First-principles data

According to a collision-limit estimate on ωB97M-V//PBE0-D3(BJ), the gas-phase reaction [AlH2(NEt2)]2 → 2 AlH2(NEt2) (remark: not checked against measurements) has a log10 of an upper bound on the high-pressure rate constant in s⁻¹ at 200 °C of -5.4, a log10 of an upper bound on the high-pressure rate constant in s⁻¹ at 300 °C of -0.9 and a log10 of an upper bound on the high-pressure rate constant in s⁻¹ at 400 °C of 2.3.